At the PBE level, TaNbO5 [Immm] (at 3 GPa) shows a volume of 13.9 Å³/atom.